a search for other structures (r²SCAN, from learned potentials' guesses) run on cubic Cs3NaTiO4 [P2_13] finished: relative energy of the lowest competing CSP structure (this crystal = 0) = -96 meV atom⁻¹